DFT results

## hydroxylated monoclinic HfO2(-111), with 2.3 terminal OH and 2.3 bridging OH per nm², reaction O-H* + O-Ti(OiPr)3* → (O)2Ti(OiPr)2* + iPrOH (later ligand exchange; following O-H* + Ti(OiPr)4 → O-Ti(OiPr)3* + iPrOH; the grafted Ti is bonded to two O of the surface), 1.31 nm² cell
r2SCAN+rVV10 results
R(H-O) in the transition-state geometry, new bond: 1.11 Å
R(O-H) in the transition-state geometry, bond broken: 1.36 Å
R(Ti-O) in the transition-state geometry, bond broken: 2.14 Å
lower bound on the size of the imaginary frequency along the reaction coordinate at the TS: 87 cm⁻¹

## hydroxylated α-Al₂O₃ (0001) with a bridging OH density of 15.3 nm⁻², reaction O-H* + O-Al(acac)2* → (O)2Al(acac)* + Hacac (later ligand exchange; following O-H* + Al(acac)3 → O-Al(acac)2* + Hacac; the grafted Al is bonded to one O and two OH of the surface), 1.37 nm² cell
r2SCAN+rVV10 results
saddle-point distance R(H···O) of the bond formed in the reaction: 1.01 Å
saddle-point distance R(O···H) of the bond broken in the reaction: 1.84 Å
transition-state Al-O bond length, shorter of the two bonds broken: 1.86 Å
transition-state Al-O bond length, longer of the two bonds broken: 3.41 Å

## low-cristobalite SiO₂(101) carrying 4.9 single (Q³) SiOH groups per 100 Å², reaction O-H* + Si(OEt)4 + H2O → O-Si(OEt)3* + EtOH + H2O (first ligand exchange), 1.63 nm² cell
r2SCAN+rVV10 results
H-O distance at the transition state (a bond that the reaction forms, shorter of two): 1.12 Å
H-O distance at the transition state (a bond that the reaction forms, longer of two): 1.24 Å
saddle-point distance R(Si···O) of the bond formed in the reaction: 1.91 Å
transition-state O-H bond length, shorter of the two bonds broken: 1.17 Å
transition-state O-H bond length, longer of the two bonds broken: 1.33 Å
saddle-point distance R(Si···O) of the bond broken in the reaction: 1.75 Å

## otherwise H-covered GaN(0001)-(2×2) N-adatom surface, reaction OH* + H* → H2O(g) (recombinative desorption) at an adatom and the nearest rest atom (N-H and Ga-OH), 1.05 nm² cell
r2SCAN+rVV10 results
remark: the saddle may be that of another motion
R(H-O) in the transition-state geometry, new bond: 0.97 Å
R(N-H) in the transition-state geometry, bond broken: 2.94 Å
R(Ga-O) in the transition-state geometry, bond broken: 2.16 Å
lower bound on the size of the imaginary frequency along the reaction coordinate at the TS: 361 cm⁻¹